DFT results

1. a (111) superlattice of rock-salt MgO and ZnO, 3 and 1 cation planes in turn, stress-free: HSE06 on r²SCAN+rVV10 geometries (remark: not checked against measurements) formation energy from 0.75 MgO (rock salt) + 0.25 ZnO (wurtzite) 65.6 meV per formula unit